Simulation summary

Task: estimate the r²SCAN+U result for SrCo2(AsO4)2 (R-3, #148) (remark: without LO-TO splitting).
Answer: highest phonon wavenumber at q = 0 (without LO–TO splitting) 910 cm^-1

Task: estimate the r²SCAN+rVV10 result for CoNb2S6 (cobalt niobium sulfide) (P-1, #2) (at 600 K).
Answer: median mean free path of heat-carrying phonons 15 nm, median group velocity of heat-carrying phonons 2.7 km s⁻¹ and median relaxation time τ of the heat carriers 4.7 ps

Task: estimate the r²SCAN and r²SCAN+rVV10 result for TeSe4 (Cc, #9) (remark: signs depend on the cell's orientation).
Answer: bare electronic contribution to r33 10.3 pm/V, bare electronic contribution to r53 -6.48 pm/V, bare electronic contribution to r11 -5.78 pm/V, bare electronic contribution to r31 -7.23 pm/V, bare electronic contribution to r62 -3.68 pm/V and bare electronic contribution to r13 -2.63 pm/V

Task: estimate the r²SCAN+rVV10 result for W3Te2Se4 (P-6m2).
Answer: calculated direct gap Eg^dir 0.81 eV and calculated electronic band gap Eg with SOC included 0.57 eV